First-principles data

Formula & Space group & Case & Theory & Remark & Result & lab value \\
\hline
Cd2Zn3S5 & R3m & -1% biaxial strain in the (11-20) plane & PBEsol & - & cell volume per atom 21 Å3/atom & - \\
InAuAsBr & P3m1, trigonal & on the lattice of AuInAsI & PBEsol+D3 & - & mean density of states in a window of roughly ±0.2 eV centred on E_F 0.569 states/eV per atom; Fermi-surface average of v_F 3.140 10⁵ m/s & - \\
Sc2InAl2N5 & R-3m & -1% uniaxial strain along [0001] & PBEsol & without LO-TO splitting & maximum zone-center phonon frequency (no LO-TO splitting) 715 cm^-1 & - \\
AlGa2ScN4 & Cmmm, orthorhombic & - & PBEsol & without LO-TO splitting & maximum zone-center phonon frequency (no LO-TO splitting) 681 cm^-1 & - \\
pyrochlore Sn2Gd2O7 & - & -1.5% biaxial strain in the (001) plane & PBE & - & cell volume per atom 13 Å3/atom & - \\
Cd2Au3 & C2/m, monoclinic & - & LDA (VWN) & - & mean density of states in a window of roughly ±0.2 eV centred on E_F 0.270 states/eV per atom & - \\
TaScBa2O6 & P4/mmm, tetragonal & P4/mmm order with 67% unlike pairs & SCAN & doubtful: it includes the strain energy of another functional's geometry & ΔE vs. Pmm2 order -39.38 meV atom⁻¹ & - \\
AlBi2ScO6 & R3, rhombohedral & - & PW91 & doubtful & hole conductivity effective mass (directional harmonic mean) 2.093 m_0 & - \\
Al3P2As & Pmm2, orthorhombic & - & PBEsol & - & calculated band-gap energy 1.2 eV & - \\
PdAu4Cu3Sn4 & C2/m & - & PBEsol & - & mean density of states in a window of roughly ±0.4 eV centred on E_F 0.338 states/eV per atom & - \\
CoFe & P-6m2 & -1.5% biaxial strain in the (0001) plane & r²SCAN & - & magnetic moment per atom 2.3 μ_B/atom & unstrained CoFe (phase not stated): saturation moment per atom = 2.4 μB (293 K) \\
Li2BaSe2 & I4/mmm, tetragonal & - & LDA & - & C13 26.78 GPa; C33 75.28 GPa; C44 25.07 GPa; Poisson's ratio (Hill) 0.243; isotropic aggregate V_P 4.163 km s⁻¹; transverse elastic wave velocity in the polycrystal 2.426 km s⁻¹ & - \\